Computed values

Formula & Case & Theory & Remark & Result \\
\hline
reaction Ir(Me-amd)* + O* → Ir(CH3NC(CH3)NCH2)* + OH* on Ir(111) & Me-amd: N,N'-dimethylacetamidinate & harmonic transition-state theory on RPBE//rev-vdW-DF2 & - & log10 k_fwd (s⁻¹ per site, unit coverages) at 200 °C -1.5; log10 k_fwd (s⁻¹ per site, unit coverages) at 300 °C 1.0; log10 k_fwd (s⁻¹ per site, unit coverages) at 400 °C 2.8; log₁₀(k_−1/s⁻¹), reverse step, per site with θ = 1 for each reacting adsorbate, T = 300 °C 6.5 \\
decomposition of chemisorbed or physisorbed Ti(NH)F4 to surface-bound Ti(NH)F3 and F on N/Ti-terminated TiN(100) & - & harmonic transition-state theory on RPBE//rev-vdW-DF2 & - & log10(kf/s⁻¹) at 200 °C 0.8; log10(kf/s⁻¹) at 300 °C 3.0; log10(kf/s⁻¹) at 400 °C 4.4; log₁₀(k_−1/s⁻¹), reverse step, per site with θ = 1 for each reacting adsorbate, T = 300 °C 3.5 \\
SiCl2N(CH3)2* → N(CH3)2* + SiCl2* on Si-terminated NbSi2(10-12) & - & harmonic transition-state theory on rev-vdW-DF2 & this method missed its lab check on barriers & log10(kf/s⁻¹) at 200 °C 7.6; log10(kf/s⁻¹) at 300 °C 8.7; log10(kf/s⁻¹) at 400 °C 9.4; log₁₀(k_−1/s⁻¹), reverse step, per site with θ = 1 for each reacting adsorbate, T = 300 °C 9.4 \\
step in which adsorbed CH3C(CH)C(CH2)CH3 and adsorbed O react to give adsorbed CH3C(CH)C(CH)CH3 and adsorbed OH on Ru(10-11) & - & harmonic transition-state theory on optB88-vdW//rev-vdW-DF2 & the same calculation in rev-vdW-DF2 missed its lab check on barriers & log10 k_fwd (s⁻¹ per site, unit coverages) at 200 °C 0.6; log10 k_fwd (s⁻¹ per site, unit coverages) at 300 °C 2.9; log10 k_fwd (s⁻¹ per site, unit coverages) at 400 °C 4.5; log₁₀(k_−1/s⁻¹), reverse step, per site with θ = 1 for each reacting adsorbate, T = 300 °C 3.1 \\
transfer of one hydrogen atom from adsorbed CH3N to the Mo/N-terminated β-Mo2N(001) surface to leave adsorbed CH2N & - & harmonic transition-state theory on RPBE//rev-vdW-DF2 & - & log10(kf/s⁻¹) at 200 °C 6.7; log10(kf/s⁻¹) at 300 °C 7.6; log10(kf/s⁻¹) at 400 °C 8.2; log₁₀(k_−1/s⁻¹), reverse step, per site with θ = 1 for each reacting adsorbate, T = 300 °C 7.2 \\
scission of surface-bound CHOH into surface-bound CH and OH on the Al/Ni termination of NiAl(110) & - & harmonic transition-state theory on rev-vdW-DF2 & this method missed its lab check on barriers & log10(kf/s⁻¹) at 200 °C 11.1; log10(kf/s⁻¹) at 300 °C 11.5; log10(kf/s⁻¹) at 400 °C 11.8; log₁₀(k_−1/s⁻¹), reverse step, per site with θ = 1 for each reacting adsorbate, T = 300 °C -0.3 \\
the reaction SiCl2N(CH3)2* → SiClN(CH3)2* + Cl* on Si-terminated C54-TiSi2(111) & - & harmonic transition-state theory on r2SCAN+rVV10//rev-vdW-DF2 & the same calculation in rev-vdW-DF2 missed its lab check on barriers & log10(kf/s⁻¹) at 200 °C 4.5; log10(kf/s⁻¹) at 300 °C 5.9; log10(kf/s⁻¹) at 400 °C 6.9; log₁₀(k_−1/s⁻¹), reverse step, per site with θ = 1 for each reacting adsorbate, T = 300 °C 8.7 \\
ring scission of cyclo[CCCHCHCHCH]* giving the open chain CCHCHCHCHC* on Si-terminated Mo3Si(110) & - & harmonic transition-state theory on r2SCAN+rVV10//rev-vdW-DF2 & the same calculation in rev-vdW-DF2 missed its lab check on barriers & log10(kf/s⁻¹) at 200 °C -2.9; log10(kf/s⁻¹) at 300 °C 0.0; log10(kf/s⁻¹) at 400 °C 2.0; log10 of the reverse rate constant in s⁻¹ at 300 °C 3.6 \\
CH3OH* -> CH3O* + H* on RhSi(011) with the MnP structure, Si-terminated, in the b < a < c setting & - & harmonic transition-state theory on RPBE//rev-vdW-DF2 & - & log10(kf/s⁻¹) at 200 °C 10.4; log10(kf/s⁻¹) at 300 °C 10.8; log10(kf/s⁻¹) at 400 °C 11.0; log₁₀(k_−1/s⁻¹), reverse step, per site with θ = 1 for each reacting adsorbate, T = 300 °C 2.7; log₁₀ of the surface reaction probability per collision from the gas phase at 300 °C -3.2 \\
decomposition of chemisorbed or physisorbed AlFI to surface-bound AlF and I on Al/Ir-terminated IrAl(110) & - & harmonic transition-state theory on RPBE//rev-vdW-DF2 & DFT didn't follow the whole path & log10(kf/s⁻¹) at 200 °C 10.5; log10(kf/s⁻¹) at 300 °C 10.8; log10(kf/s⁻¹) at 400 °C 11.0; log₁₀(k_−1/s⁻¹), reverse step, per site with θ = 1 for each reacting adsorbate, T = 300 °C 6.9 \\
dissociation of adsorbed CH3NC into adsorbed CH2NC and H on Rh(111) & - & harmonic transition-state theory on RPBE//rev-vdW-DF2 & - & log10(kf/s⁻¹) at 200 °C -0.8; log10(kf/s⁻¹) at 300 °C 1.2; log10(kf/s⁻¹) at 400 °C 2.7; log₁₀(k_−1/s⁻¹), reverse step, per site with θ = 1 for each reacting adsorbate, T = 300 °C 3.6 \\
the reaction cyclo[CH(SiCl2)CHCHCHCH]* → cyclo[CH(SiCl)CHCHCHCH]* + Cl* on Si-terminated TaSi2(10-12) & - & harmonic transition-state theory on RPBE//rev-vdW-DF2 & - & log10(kf/s⁻¹) at 200 °C 8.8; log10(kf/s⁻¹) at 300 °C 9.5; log10(kf/s⁻¹) at 400 °C 10.1; log₁₀(k_−1/s⁻¹), reverse step, per site with θ = 1 for each reacting adsorbate, T = 300 °C 7.1 \\